First-principles data

Formula; Space group; System; Theory; Remark; Surface energy [J/m2]; measured
RbPd4S2; P42/mnm; (1 0 0) face; DFT-r2SCAN; -; 0.53; -
TiSnO4; P2/c; (021) surface; DFT-r2SCAN; -; 1.32; -
NiSi2; Fm-3m; (110) surface, no spin; DFT-r2SCAN; -; 1.22; -
telluronevskite (Bi3TeSe2); P-3m1; (0001) surface; r2SCAN+rVV10; -; 0.15; -
KAgSn3; I4mm; (1 0 3) face; r2SCAN+rVV10; -; 0.58; -
Ca3Ga2P4; C2/c; (10-1) surface; r2SCAN+rVV10; -; 0.71; -
CeSiO; Cmcm; (021) surface; DFT-r2SCAN; -; 0.89; -
KTmBr4; C2/c; (1 1 0) face; r2SCAN+rVV10; -; 0.09; -
Mg2Cu; Fddd; (1 3 1) face; DFT-r2SCAN; -; 1.09; -
La2Te; R-3m; (10-14) face; r2SCAN+rVV10; -; 0.67; -
PbZnIn2O6; R3; (10-14) face; DFT-r2SCAN; -; 1.14; -
Sc3Rh2In3; P-62m; (21-30) face; DFT-r2SCAN; -; 1.33; -
NaPd3B; Pm-3m; (2 1 0) face; DFT-r2SCAN; -; 1.40; -
SrBi2O6; P-31m; (0001) face; r2SCAN+rVV10; -; 0.87; -
ZnSnBi2; I-42d; (1 1 2) face; r2SCAN+rVV10; -; 0.55; -
Ba3Zn5In2O11; F-43m; (3 1 1) face; DFT-r2SCAN; may be polar; 1.24; -
CaNiF6; R-3; (01-12) face, non-spin-polarized; DFT-r2SCAN; -; 0.37; -
CuMg2V2O8; P21/c; (101) surface; r2SCAN+U+rVV10; -; 1.09; -
Ti3TaN2; P21/m; (0 2 1) face; DFT-r2SCAN; -; 2.56; -
HfTiO4 (hafnium titanate); Cmmm; (1 0 0) face; DFT-r2SCAN; -; 1.18; -
HfO2 (hafnium oxide); Pbcn; (1 2 0) face; DFT-r2SCAN; -; 1.57; -
CdGa4Sb4Se; R3m; (11-23) face; DFT-r2SCAN; -; 0.63; -
Pr2Zr3O8Br2; Pbcn; (0 1 0) face; DFT-r2SCAN; -; 0.58; -
Ti2VO6; P42/mnm; (1 1 0) face; DFT-r2SCAN; may be polar; 0.74; -
NaPd6Si4; P-6m2; (30-31) face; DFT-r2SCAN; -; 1.17; -
BiIn3Se2; I4/mmm; (0 0 1) face; RPBE; -; 0.13; -
UMoC2; Pnma; (1 0 2) face; DFT-PBEsol; -; 2.83; -
Rb2Zn3O4; C2/c; (110) surface; DFT-r2SCAN; -; 0.42; -
Na2Zn2S3; P21/c; (1 1 -3) face; r2SCAN+rVV10; -; 0.49; -
YNiSb; F-43m; (210) surface, no spin; DFT-r2SCAN; -; 1.42; -
GdYAl4; F-43m; (311) surface; DFT-r2SCAN; -; 1.37; -
wurtzite gallium arsenide; P63mc; (10-10) face; r2SCAN+rVV10; -; 0.74; GaAs (zinc-blende, F-43m): surface energy 0.86 J/m² ((110) face)